Crystal & System & Theory & Remark & Mean internuclear distance r of the bonds taking part in the stretch [Å] & Cartesian harmonic force constant k coupling the two atoms along their bond [eV/Å²] & Contrib. of named motion to band [%] \\
\hline
(101)-oriented alpha-cristobalite SiO2 with 4.9 Q3 Si-OH surface sites per nm² & band of the Si-O stretch of OH bonded to Si (mixed with the motion of the slab's own bonds; bend of CH bonded to two C and Ir; one mode per cell) at the reacting site after the step O-H* + Ir(MeCp)(chd) → O-Ir(chd)* + MeCpH (chd = 1,3-cyclohexadiene), 1.6 nm² supercell & r2SCAN+rVV10 & the product may have lower forms & 1.617 & 28.6 & 50 \\